Simulation summary

Task: estimate the DFT (r2SCAN) result for triclinic Ho3AuO6 (P-1).
Answer: mean net atomic charge of Ho from Bader analysis 2.20 e, mean net atomic charge of Au from Bader analysis 1.12 e and mean net atomic charge of O from Bader analysis -1.29 e

Task: estimate the r2SCAN+rVV10 result for monoclinic CaIn6Bi2 (C2/m).
Answer: mean net atomic charge of Ca from Bader analysis 1.33 e, mean net atomic charge of In from Bader analysis -0.03 e and mean net atomic charge of Bi from Bader analysis -0.57 e

Task: estimate the DFT (r2SCAN) result for orthorhombic Mn2Pd3Ga (Cmmm).
Answer: mean net atomic charge of Mn from Bader analysis 0.81 e, mean net atomic charge of Pd from Bader analysis -0.70 e and mean net atomic charge of Ga from Bader analysis 0.50 e

Q: What does DFT (r2SCAN) give for cubic Ni5InSe8 (F-43m)?
A: The mean net atomic charge of Ni from Bader analysis is 0.60 e, the mean net atomic charge of In from Bader analysis is 1.08 e and the mean net atomic charge of Se from Bader analysis is -0.51 e.